DFT results

[r2SCAN+rVV10] CaGe3 (space group I4/mmm) (remark: doubtful): DOS within ~0.4 eV of E_F = 0.379 states/eV per atom
[HSE06] C3N3Ti4V2 (space group P4mm), neutral titanium vacancy (Vac_Ti) (site 2 of 4), 48-atom supercell, elemental reference states (remark: doubtful: it includes the strain energy of another functional's geometry): E_f = 6.82 eV